First-principles data

crystal; space group; functional; remark; E_form [eV per atom]; experiment
α-quartz silicon dioxide; P3_121; MACE-MPA-0+D3(BJ) (machine-learned potential); -; -3.00; formation enthalpy -910.94 kJ/mol (alpha quartz)
CsScMoWO8; P3m1; PBE; -; -2.51; -
LuIn3; Pm-3m; revPBE+D3(BJ); doubtful: it includes the strain energy of another functional's geometry; -0.39; -
LiBiTi2O6; R3; LAK; doubtful: it includes the strain energy of another functional's geometry; -2.70; -
Lu4Pt2CoNiSb4; R3m; MACE-MPA-0 (machine-learned potential); -; -0.98; -
Hf3NiSi4; Pm; MS2; doubtful: it includes the strain energy of another functional's geometry; -0.46; -
Ga3AlAs3N; Pm; PBEsol; -; -0.28; -
Fe2Co2Ni; C2/m; PET-OMat-S (machine-learned potential); -; 0.01; -